Crystal, System, Method, Remark, ¹¹⁵In C_Q [MHz]
amorphous InGaZnO4 with a low mass density of 5.53 g cm⁻³, "In atom (bonded to 4 O; to 5 O without the defect; 3.69 Å from the defect) at interstitial H (charge +1; as a hydroxyl; nearest metals Zn at 2.4 Å, In at 2.6 Å, In at 2.7 Å, Ga at 2.9 Å and In at 3.4 Å)", HSE06 on r2SCAN geometries, "such values missed their lab check, which had only other elements; a learned potential made the glass; includes a lasting rearrangement of the glass; the sign means little, as η is near 1", 256